Calculated properties

Compound, System, Theory, Remark, Isotropic ⁶⁹Ga hyperfine coupling a [MHz], Axial ⁶⁹Ga hyperfine coupling b (A∥ = a + 2b) [MHz]
GaN, "complex formed by indium at the gallium position and zinc at the gallium position, charge 0, spin 1/2, about Cs symmetry, nucleus: Ga with 4 N at 1.93 to 1.96 Å, 5.04 Å from the atom with the most spin, mean of 2 alike", PBEsol on HSE06 geometries, the isotropic part lacks core polarization, -10.5, 2.17